{"compound": "gaseous Mg(OH)(dmap)", "system": "name: (1-dimethylamino-2-propoxo)(hydroxo)magnesium", "method": "binary-encounter-Bethe (BEB) theory on G0W0 levels//ωB97X-D3(BJ)", "remark": "not checked against measurements", "electron-impact ionisation rate coefficient for Maxwellian electrons at kT = 2 eV [m³/s]": 5.7e-16, "electron-impact ionisation rate coefficient for Maxwellian electrons at kT = 3 eV [m³/s]": 4.5e-15, "electron-impact ionisation rate coefficient for Maxwellian electrons at kT = 5 eV [m³/s]": 2.9e-14, "electron-impact ionisation rate coefficient for Maxwellian electrons at kT = 10 eV [m³/s]": 1.5e-13}
{"compound": "gaseous Cu(acac)(thf)", "system": "name: (acetylacetonato)(tetrahydrofuran)copper", "method": "binary-encounter-Bethe (BEB) theory on G0W0 levels//ωB97X-D3(BJ)", "remark": "not checked against measurements", "electron-impact ionisation rate coefficient for Maxwellian electrons at kT = 2 eV [m³/s]": 1.2e-15, "electron-impact ionisation rate coefficient for Maxwellian electrons at kT = 3 eV [m³/s]": 7.7e-15, "electron-impact ionisation rate coefficient for Maxwellian electrons at kT = 5 eV [m³/s]": 4.4e-14, "electron-impact ionisation rate coefficient for Maxwellian electrons at kT = 10 eV [m³/s]": 2.2e-13}
{"compound": "gaseous FeCl2(CO)4", "system": "name: tetracarbonyldichloroiron", "method": "binary-encounter-Bethe (BEB) theory on G0W0 levels//ωB97X-D3(BJ)", "remark": "not checked against measurements", "electron-impact ionisation rate coefficient for Maxwellian electrons at kT = 2 eV [m³/s]": 4.9e-16, "electron-impact ionisation rate coefficient for Maxwellian electrons at kT = 3 eV [m³/s]": 3.9e-15, "electron-impact ionisation rate coefficient for Maxwellian electrons at kT = 5 eV [m³/s]": 2.5e-14, "electron-impact ionisation rate coefficient for Maxwellian electrons at kT = 10 eV [m³/s]": 1.4e-13}
{"compound": "gaseous MoO2Cl(NEt2)", "system": "name: chloro(diethylamido)dioxomolybdenum", "method": "binary-encounter-Bethe (BEB) theory on G0W0 levels//ωB97X-D3(BJ)", "remark": "not checked against measurements", "electron-impact ionisation rate coefficient for Maxwellian electrons at kT = 2 eV [m³/s]": 3.8e-16, "electron-impact ionisation rate coefficient for Maxwellian electrons at kT = 3 eV [m³/s]": 3.6e-15, "electron-impact ionisation rate coefficient for Maxwellian electrons at kT = 5 eV [m³/s]": 2.7e-14, "electron-impact ionisation rate coefficient for Maxwellian electrons at kT = 10 eV [m³/s]": 1.5e-13}
{"compound": "gaseous PdF4", "system": "name: palladium tetrafluoride", "method": "binary-encounter-Bethe (BEB) theory on G0W0 levels//ωB97X-D3(BJ)", "remark": "not checked against measurements", "electron-impact ionisation rate coefficient for Maxwellian electrons at kT = 2 eV [m³/s]": 3e-17, "electron-impact ionisation rate coefficient for Maxwellian electrons at kT = 3 eV [m³/s]": 4.9e-16, "electron-impact ionisation rate coefficient for Maxwellian electrons at kT = 5 eV [m³/s]": 5.4e-15, "electron-impact ionisation rate coefficient for Maxwellian electrons at kT = 10 eV [m³/s]": 4.1e-14}
{"compound": "gaseous Ge(hmds)2", "system": "name: bis(bis(trimethylsilyl)amido)germanium", "method": "binary-encounter-Bethe (BEB) theory on G0W0 levels//ωB97X-D3(BJ)", "remark": "not checked against measurements", "electron-impact ionisation rate coefficient for Maxwellian electrons at kT = 2 eV [m³/s]": 1.7e-15, "electron-impact ionisation rate coefficient for Maxwellian electrons at kT = 3 eV [m³/s]": 1.4e-14, "electron-impact ionisation rate coefficient for Maxwellian electrons at kT = 5 eV [m³/s]": 8.7e-14, "electron-impact ionisation rate coefficient for Maxwellian electrons at kT = 10 eV [m³/s]": 4.5e-13}
{"compound": "gaseous V(OH)", "system": "name: hydroxovanadium", "method": "binary-encounter-Bethe (BEB) theory on G0W0 levels//ωB97X-D3(BJ)", "remark": "not checked against measurements", "electron-impact ionisation rate coefficient for Maxwellian electrons at kT = 2 eV [m³/s]": 8.5e-16, "electron-impact ionisation rate coefficient for Maxwellian electrons at kT = 3 eV [m³/s]": 4.1e-15, "electron-impact ionisation rate coefficient for Maxwellian electrons at kT = 5 eV [m³/s]": 1.7e-14, "electron-impact ionisation rate coefficient for Maxwellian electrons at kT = 10 eV [m³/s]": 6.4e-14}
{"compound": "gaseous InH2(NHtBu)", "system": "name: (tert-butylamido)dihydridoindium", "method": "binary-encounter-Bethe (BEB) theory on G0W0 levels//ωB97X-D3(BJ)", "remark": "not checked against measurements", "electron-impact ionisation rate coefficient for Maxwellian electrons at kT = 2 eV [m³/s]": 5.7e-16, "electron-impact ionisation rate coefficient for Maxwellian electrons at kT = 3 eV [m³/s]": 4.3e-15, "electron-impact ionisation rate coefficient for Maxwellian electrons at kT = 5 eV [m³/s]": 2.7e-14, "electron-impact ionisation rate coefficient for Maxwellian electrons at kT = 10 eV [m³/s]": 1.4e-13}
{"compound": "gaseous Ti(CF3)4", "system": "name: tetrakis(trifluoromethyl)titanium", "method": "binary-encounter-Bethe (BEB) theory on Hartree-Fock orbitals with an ωB97M-V threshold", "remark": "not checked against measurements; its ionization threshold is unsure", "electron-impact ionisation rate coefficient for Maxwellian electrons at kT = 2 eV [m³/s]": 4.6e-17, "electron-impact ionisation rate coefficient for Maxwellian electrons at kT = 3 eV [m³/s]": 6.2e-16, "electron-impact ionisation rate coefficient for Maxwellian electrons at kT = 5 eV [m³/s]": 6.9e-15, "electron-impact ionisation rate coefficient for Maxwellian electrons at kT = 10 eV [m³/s]": 6.2e-14}
{"compound": "gaseous SnMe3(NMe2)", "system": "name: (dimethylamido)trimethyltin", "method": "binary-encounter-Bethe (BEB) theory on G0W0 levels//ωB97X-D3(BJ)", "remark": "not checked against measurements", "electron-impact ionisation rate coefficient for Maxwellian electrons at kT = 2 eV [m³/s]": 7.7e-16, "electron-impact ionisation rate coefficient for Maxwellian electrons at kT = 3 eV [m³/s]": 5.5e-15, "electron-impact ionisation rate coefficient for Maxwellian electrons at kT = 5 eV [m³/s]": 3.3e-14, "electron-impact ionisation rate coefficient for Maxwellian electrons at kT = 10 eV [m³/s]": 1.7e-13}
{"compound": "gaseous ZrH3(SH)", "system": "name: trihydrido(sulfanyl)zirconium", "method": "binary-encounter-Bethe (BEB) theory on G0W0 levels//ωB97X-D3(BJ)", "remark": "not checked against measurements", "electron-impact ionisation rate coefficient for Maxwellian electrons at kT = 2 eV [m³/s]": 3.8e-16, "electron-impact ionisation rate coefficient for Maxwellian electrons at kT = 3 eV [m³/s]": 3.1e-15, "electron-impact ionisation rate coefficient for Maxwellian electrons at kT = 5 eV [m³/s]": 1.9e-14, "electron-impact ionisation rate coefficient for Maxwellian electrons at kT = 10 eV [m³/s]": 9e-14}
{"compound": "gaseous Sn(iPr)(NMe2)2", "system": "name: bis(dimethylamido)(isopropyl)tin", "method": "binary-encounter-Bethe (BEB) theory on G0W0 levels//ωB97X-D3(BJ)", "remark": "not checked against measurements", "electron-impact ionisation rate coefficient for Maxwellian electrons at kT = 2 eV [m³/s]": 1.6e-15, "electron-impact ionisation rate coefficient for Maxwellian electrons at kT = 3 eV [m³/s]": 9.5e-15, "electron-impact ionisation rate coefficient for Maxwellian electrons at kT = 5 eV [m³/s]": 5.1e-14, "electron-impact ionisation rate coefficient for Maxwellian electrons at kT = 10 eV [m³/s]": 2.4e-13}
{"compound": "gaseous ZrCl4(OH2)", "system": "name: aquatetrachlorozirconium", "method": "binary-encounter-Bethe (BEB) theory on G0W0 levels//ωB97X-D3(BJ)", "remark": "not checked against measurements", "electron-impact ionisation rate coefficient for Maxwellian electrons at kT = 2 eV [m³/s]": 3.6e-16, "electron-impact ionisation rate coefficient for Maxwellian electrons at kT = 3 eV [m³/s]": 3.6e-15, "electron-impact ionisation rate coefficient for Maxwellian electrons at kT = 5 eV [m³/s]": 2.6e-14, "electron-impact ionisation rate coefficient for Maxwellian electrons at kT = 10 eV [m³/s]": 1.4e-13}
{"compound": "gaseous Rh(N2)", "system": "name: (dinitrogen)rhodium", "method": "binary-encounter-Bethe (BEB) theory on G0W0 levels//ωB97X-D3(BJ)", "remark": "not checked against measurements", "electron-impact ionisation rate coefficient for Maxwellian electrons at kT = 2 eV [m³/s]": 1.2e-15, "electron-impact ionisation rate coefficient for Maxwellian electrons at kT = 3 eV [m³/s]": 6e-15, "electron-impact ionisation rate coefficient for Maxwellian electrons at kT = 5 eV [m³/s]": 2.6e-14, "electron-impact ionisation rate coefficient for Maxwellian electrons at kT = 10 eV [m³/s]": 9.9e-14}
{"compound": "gaseous BCl2(OiPr)", "system": "name: dichloro(isopropoxy)borane", "method": "binary-encounter-Bethe (BEB) theory on G0W0 levels//ωB97X-D3(BJ)", "remark": "not checked against measurements", "electron-impact ionisation rate coefficient for Maxwellian electrons at kT = 2 eV [m³/s]": 2.3e-16, "electron-impact ionisation rate coefficient for Maxwellian electrons at kT = 3 eV [m³/s]": 2.5e-15, "electron-impact ionisation rate coefficient for Maxwellian electrons at kT = 5 eV [m³/s]": 2e-14, "electron-impact ionisation rate coefficient for Maxwellian electrons at kT = 10 eV [m³/s]": 1.2e-13}
{"compound": "gaseous MgCl(NiPr2)", "system": "name: chloro(diisopropylamido)magnesium", "method": "binary-encounter-Bethe (BEB) theory on Hartree-Fock orbitals with an ωB97M-V threshold", "remark": "not checked against measurements", "electron-impact ionisation rate coefficient for Maxwellian electrons at kT = 2 eV [m³/s]": 7.7e-16, "electron-impact ionisation rate coefficient for Maxwellian electrons at kT = 3 eV [m³/s]": 5.2e-15, "electron-impact ionisation rate coefficient for Maxwellian electrons at kT = 5 eV [m³/s]": 3.2e-14, "electron-impact ionisation rate coefficient for Maxwellian electrons at kT = 10 eV [m³/s]": 1.6e-13}